Computed values

r2SCAN predicts that TiCuB (Cmcm, No. 63) (remark: without LO-TO splitting) has an ω_max(Γ) of 871 cm⁻¹.
rVV10 predicts that CaSnI4 (C2/m, No. 12) (remark: without LO-TO splitting) has an ω_max(Γ) of 186 cm⁻¹.
r2SCAN+D3(BJ) gives ordered Zn0.5Cd0.5AlBr4 (P1, No. 1) (on the lattice of ZnCdAl2Cl8) (remark: without LO-TO splitting) an ω_max(Γ) of 460 cm⁻¹.
HSE06 predicts that ZrRuAuZn (Pmmm) (remark: without LO-TO splitting) has an ω_max(Γ) of 214 cm⁻¹.